Computed values

At the GGA-PBEsol level, ordered Mg0.4Zn0.6S0.8Se0.2 in I-4m2, tetragonal shows an average volume per atom of 21.1 Å³ per atom.
At the r²SCAN+D3(BJ) level, Bi3SbSe6 in Pm shows an average distance d_avg from Bi to the 6 nearest atoms of 2.957 Å and an average distance d_avg from Sb to the 6 nearest atoms of 2.915 Å.
At the GGA-PBEsol level, CGe12Si3 in P3m1, trigonal shows an average volume per atom of 20.9 Å³ per atom.
At the SevenNet-l3i5 (machine-learned potential) level, Ba3Sr2CaF6 in C2/m, monoclinic (remark: doubtful: it relaxed to a cell whose proportions differ from the given one's by over 8%) shows an elastic-constant Debye temperature TD of 183.8 K.
According to optB88-vdW, K4OBrI in I4mm, tetragonal has an average volume per atom of 32.5 Å³ per atom.
According to GGA-PBEsol, GaAlS2Se in Cm has an average volume per atom of 22.4 Å³ per atom.
At the r²SCAN-L level, ordered Hf0.5Ti0.5SeTe in P2/m, monoclinic (-2% [010] uniaxial strain) shows a density of states N(E) averaged over approximately EF ± 0.2 eV of 0.246 states/eV per atom.
At the rVV10 level, Ti3Se2Te4 in P-3m1 (remark: without LO-TO splitting) shows a highest Γ-point phonon frequency of 269 cm^-1.
At the PBEsol+D3(BJ) level, Au2CdGeTe4 in I-4, tetragonal shows a density of states N(E) averaged over approximately EF ± 0.4 eV of 0.212 states/eV per atom.
At the PBEsol+SOC level, Sr2MnO2Cl2 in I4/mmm, tetragonal (+1.6% strain along [001], no Poisson relaxation) shows a total magnetic moment per atom of 0.66 μ_B/atom.
According to GGA-PBEsol, Hf2TiSiO8 in I-4m2 has a transverse elastic wave velocity in the polycrystal of 3.414 km s⁻¹ and an elastic-constant Debye temperature TD of 508.0 K.
At the TM level, Sc6Ga2O in Fm-3m shows a density of states N(E) averaged over approximately EF ± 0.2 eV of 1.037 states/eV per atom.
At the vdW-DF3-opt1 level, CuIr2 in P-3m1, trigonal shows an average volume per atom of 13.5 Å³ per atom.
According to SevenNet-l3i5 (machine-learned potential), Na2LiN9 in C2/m, monoclinic has a formation enthalpy of -0.17 eV atom⁻¹.
At the r²SCAN level, Ag3TiF7 in Cm, monoclinic (using the Ag3HfF7 cell parameters) shows a minimum optical phonon frequency ω_min at the Γ point (imaginary modes negative) of 25.57 cm^-1.
At the r²SCAN level, CsIrS2 in R-3m, rhombohedral shows a Fermi velocity averaged over the Fermi surface of 2.618 10⁵ m/s.
According to r²SCAN, WNi2Cu in P4/mmm, tetragonal has a bulk resistivity at room temperature of 9.4 μΩ cm.
Experiment gives unstrained MgSe (phase not stated) a refractive index of 2.42 (at 589 nm). At the G0W0+BSE level, wurtzite MgSe (-1.2% biaxial strain parallel to (10-10)) shows a refractive index n at 589 nm with electron-hole interaction of 2.240.
At the HSE level, alpha-YC2 (+1% [110] uniaxial strain) shows a minimum optical phonon frequency ω_min at the Γ point (imaginary modes negative) of 313.3 cm^-1.
According to GGA-PBEsol, KBa2BiO5 in Immm, orthorhombic has a theoretical minimum direct band gap of 1.578 eV.
At the HSE level, Cs3CuF6 in P-1, triclinic (at p = 6 GPa) shows an a of 6.249 Å, a b lattice parameter of 6.281 Å, a c lattice constant of 6.361 Å, a calculated density of 5.230 g cm⁻³, an average nearest-neighbor distance of 2.160 Å and a minimum distance from Cs to its nearest neighbors of 2.689 Å.
According to MS2, ZnTiGa2 in P4/mmm has a density of states N(E) averaged over approximately EF ± 0.2 eV of 0.268 states/eV per atom and a Fermi velocity averaged over the Fermi surface of 7.228 10⁵ m/s.
According to HSE, B2AsP in Cm, monoclinic has a formation enthalpy of -0.28 eV atom⁻¹.
At the rVV10 level, 1T-VSe2 (+1.6% biaxial strain parallel to (0001)) shows a theoretical bandgap energy of 0.00 eV.